Formula & Symmetry & System & Functional & Minimum Ti–S distance at maximum stress among atoms that are neighbors in the unstrained crystal [Å] & Maximum Ti–S bond length at peak stress (bonds as defined in the unstrained crystal) [Å] & Minimum Ti–N distance at maximum stress among atoms that are neighbors in the unstrained crystal [Å] & Maximum Ti–N bond length at peak stress (bonds as defined in the unstrained crystal) [Å] \\
\hline
TiN & Fm-3m & ordered alloy with S on 1 of 8 N sites, neutral Ti8N7S cell of symmetry Fm-3m, in tension along [100], other stresses relaxed & r²SCAN & 2.3 & 2.75 & 1.94 & 2.50 \\